Calculated properties

We ran r2SCAN meta-GGA on TcKF$_{8}$ in P4/nmm and found that its energy spacing of the two uppermost valence bands is 0.00 eV.
We ran r²SCAN+rVV10 on C$_{9}$H$_{7}$FO$_{2}$S in P$\bar{1}$ and found that its energy spacing of the two uppermost valence bands is 0.10 eV.
When Al$_{2}$H$_{3}$P$_{3}$O$_{9}$ in P6$_{3}$/m is calculated with r2SCAN meta-GGA, the energy spacing of the two uppermost valence bands is 0.00 eV.
We ran r2SCAN meta-GGA on La$_{3}$IO$_{8}$ in Cmcm and found that its energy spacing of the two uppermost valence bands is 0.01 eV.
We ran r2SCAN meta-GGA on Sm$_{3}$OSF$_{5}$ in Pm and found that its energy spacing of the two uppermost valence bands is 0.00 eV.
We ran r2SCAN meta-GGA on TmSrSi$_{4}$N$_{7}$ in P6$_{3}$mc and found that its energy spacing of the two uppermost valence bands is 0.33 eV.
We ran r2SCAN meta-GGA on BaLa2F8 in C2/m and found that its energy spacing of the two uppermost valence bands is 0.23 eV.
We ran r2SCAN meta-GGA on MgHgS2 in Cm and found that its energy spacing of the two uppermost valence bands is 0.01 eV.
When Rb$_{2}$GeSi$_{3}$O$_{9}$ in P6$_{3}$/m is calculated with r2SCAN meta-GGA, the energy spacing of the two uppermost valence bands is 0.00 eV.
We ran r²SCAN+rVV10 on Rb2CdZn2S4 in C2/m and found that its energy spacing of the two uppermost valence bands is 0.53 eV.
We ran r²SCAN+rVV10 on C6H8N10S2Zn in P-1 and found that its energy spacing of the two uppermost valence bands is 0.00 eV.
We ran r²SCAN+rVV10 on Sn$_{2}$InBr$_{5}$ in I4/mcm and found that its energy spacing of the two uppermost valence bands is 0.08 eV.
We ran r2SCAN meta-GGA on ScAgBaS$_{3}$ in Pnma and found that its energy spacing of the two uppermost valence bands is 0.00 eV.
We ran r2SCAN meta-GGA on Rb$_{2}$Mg(H$_{2}$P$_{2}$O$_{7}$)$_{2}$·2H$_{2}$O in P$\bar{1}$ and found that its energy spacing of the two uppermost valence bands is 0.00 eV.
When HgCsAsSe$_{3}$ in P2$_{1}$/c is calculated with r²SCAN+rVV10, the energy spacing of the two uppermost valence bands is 0.00 eV.
When TiAs$_{2}$O$_{7}$ in P2$_{1}$/c is calculated with r2SCAN meta-GGA, the energy spacing of the two uppermost valence bands is 0.00 eV.
We ran r²SCAN+rVV10 on K$_{3}$SiTe$_{3}$ in C2/m and found that its energy spacing of the two uppermost valence bands is 0.23 eV.
When AgRbBr$_{6}$ in P$\bar{1}$ is calculated with r²SCAN+rVV10, the energy spacing of the two uppermost valence bands is 0.41 eV.
We ran r2SCAN meta-GGA on chalcopyrite ZnSnP2 in I-42d and found that its energy spacing of the two uppermost valence bands is 0.00 eV.
We ran r²SCAN+rVV10 on AcNaPo$_{2}$ in R$\bar{3}$m and found that its energy spacing of the two uppermost valence bands is 0.06 eV.
We ran r²SCAN+rVV10 on Sr$_{4}$PSe$_{2}$Br in P2/m and found that its energy spacing of the two uppermost valence bands is 0.16 eV.
We ran r²SCAN+rVV10 on SnSr$_{2}$Se$_{3}$ in Immm and found that its energy spacing of the two uppermost valence bands is 1.26 eV.
When C$_{8}$H$_{9}$NO in P$\bar{1}$ is calculated with r²SCAN+rVV10, the energy spacing of the two uppermost valence bands is 0.01 eV.
We ran r²SCAN+rVV10 on CuSc5Te8 in F-43m and found that its energy spacing of the two uppermost valence bands is 0.00 eV.